Simulation summary

B2 NiAl [Pm-3m], Cr substituting for Ni, 25% Cr by DFT-PBEsol → a-axis lattice constant 2.883 angstrom, average bond length at the dopant site (8 nearest neighbors) 2.497 angstrom, change in average atomic volume 2.115 %